Computed values

Within PET-MAD, on structures that it relaxed and DFT didn't, the (10-10) surface of AlTi4N3 in P63/mmc (remark: on (10−10), next to Al and Ti) is found to have a MLIP activation barrier Ea for dissociation of adsorbed N2 at MLIP-optimized geometries of 0.42 eV, an energy of the N2 dissociation transition state, optimised and evaluated with a machine-learned interatomic potential of -0.54 eV and an E_ads(dissociated N2, adjacent fragments, MLIP//MLIP) of -3.64 eV.